{"compound": "dimerized Si(100)-(2×1) slab with one Si–NH2 and one Si–H bond per dimer (all Si–NH2 on the same side of the row)", "system": "band of the antisymmetric N-H stretch of NH2 bonded to Si (4 modes per cell) at the reacting site before the step N-H* + MoO2Cl2 → N-MoO2Cl* + HCl, cell area 1.2 nm²", "method": "GGA-PBEsol", "remark": "not checked against measurements", "infrared intensity (per cell, field normal to the surface) [km/mol]": 3.9}
{"compound": "SiO2 (amorphous, surface OH: 4.1 nm⁻²)", "system": "band of the Si-O stretch of OH bonded to Si (mixed with the bend of OH bonded to Si; motion of the slab's own bonds; the highest in wavenumber of 3 such; one mode per cell) at the reacting site after the step O-SiHCl2* + H2O → O-SiHCl(OH)* + HCl (earlier: SiHCl3 binds at O-H and loses Cl as HCl), cell area 1.5 nm²", "method": "GGA-PBEsol", "remark": "not checked against measurements; one small patch, and a learned potential made the glass; the product may have lower forms", "infrared intensity (per cell, field normal to the surface) [km/mol]": 11}